DFT results

compound & space group & case & functional & calculated band gap [eV] \\
\hline
monoclinic ordered W$_{0.5}$Mo$_{0.5}$Se$_{0.25}$Te$_{1.75}$ & Pm, no. 6 & -1.5% uniaxial strain along [010] & HSE06@PBE & 1.15 \\
tetragonal magnesium tin oxide (MgSnO$_{2}$) & P4mm, no. 99 & - & HSE06@PBE & 2.23 \\